We ran rev-vdW-DF2 on CH3OH on Si-terminated tetragonal MoSi2(112) and found that its zero-point energy change on adsorption is 0.06 eV, its net Bader charge on the adsorbate is -0.04 e, its work function change on adsorption (one adsorbate per 1.24 nm²) is -0.80 eV and its highest harmonic wavenumber of the adsorbate is 3473 cm-1.
We ran rev-vdW-DF2 on CH2CHCHCH2* on N/Ti-terminated TiN(100) and found that its zero-point energy change on adsorption is -0.01 eV, its net Bader charge on the adsorbate is -0.94 e, its work function change on adsorption (one adsorbate per 1.07 nm²) is 0.62 eV and its highest harmonic wavenumber of the adsorbate is 3024 cm-1.
When cyclo[CH(SiI3)CHCHCHCH]/NiSi2(111) adsorption system (Si-terminated surface) is calculated with rev-vdW-DF2, the zero-point energy change on adsorption is 0.02 eV, the net Bader charge on the adsorbate is -1.00 e, the work function change on adsorption (one adsorbate per 1.15 nm²) is -0.13 eV and the highest harmonic wavenumber of the adsorbate is 3105 cm-1.
We ran rev-vdW-DF2 on Rh(MeCp)(chd) adsorbed on Rh(111) (chd: 1,3-cyclohexadiene) and found that its zero-point energy change on adsorption is -0.08 eV, its net Bader charge on the adsorbate is 0.19 e, its work function change on adsorption (one adsorbate per 1.57 nm²) is -1.56 eV and its highest harmonic wavenumber of the adsorbate is 3099 cm-1.
When CoH(PF3)4 on the (0001) surface of cobalt is calculated with rev-vdW-DF2, the zero-point energy change on adsorption is 0 eV, the net Bader charge on the adsorbate is -0.16 e, the work function change on adsorption (one adsorbate per 1.33 nm²) is -0.16 eV and the highest harmonic wavenumber of the adsorbate is 1840 cm-1.
When H2O* on Al/Sc-terminated Al3Sc(111) is calculated with rev-vdW-DF2, the zero-point energy change on adsorption is 0.06 eV, the net Bader charge on the adsorbate is -0.04 e, the work function change on adsorption (one adsorbate per 1.16 nm²) is -0.45 eV and the highest harmonic wavenumber of the adsorbate is 3664 cm-1.
We ran rev-vdW-DF2 on AlF on the (111) surface of iridium and found that its zero-point energy change on adsorption is 0.05 eV, its net Bader charge on the adsorbate is 1.28 e, its work function change on adsorption (one adsorbate per 1.03 nm²) is 0.33 eV and its highest harmonic wavenumber of the adsorbate is 848 cm-1.
When SiCl2 on the (110) surface of tungsten is calculated with rev-vdW-DF2 (remark: some starts fell apart, so it may be short-lived), the zero-point energy change on adsorption is 0.03 eV, the net Bader charge on the adsorbate is -0.64 e, the work function change on adsorption (one adsorbate per 1.14 nm²) is -0.17 eV and the highest harmonic wavenumber of the adsorbate is 402 cm-1.